First-principles data

Task: estimate the PBE saddle and defect formation energies result for 200 nm-grained aluminum with Σ5(310) coincidence site lattice boundaries and an addition of 1% yttrium.
Answer: activation energy for host-metal diffusion in the solute-covered grain boundary 1.05 eV

Q: What does PBE with saddles give for 0.09% Ta-doped Cu with 40 nm grains and Σ5(100) twist GBs?
A: The activation energy for host-metal diffusion in the solute-covered grain boundary is 1.18 eV, the solute concentration within the grains is 0.005 at%, the segregation energy E_seg is -0.570 eV and the log10 of the time-to-failure (TTF) in h is 3.05.

Task: estimate the PBE with saddles result for 60 nm-grained aluminum with Σ5(310) coincidence site lattice boundaries and an addition of 0.24% magnesium.
Answer: activation energy for host-metal diffusion in the solute-covered grain boundary 0.978 eV, solute concentration within the grains 0.086 at%, segregation energy E_seg -0.465 eV and log10 of the time-to-failure (TTF) in h 0.87

Task: estimate the DFT (PBE) result for 0.14% Sn-doped Cu with 100 nm grains and Σ5(100) twist GBs.
Answer: activation energy for host-metal diffusion in the solute-covered grain boundary 0.972 eV and segregation energy E_seg -0.733 eV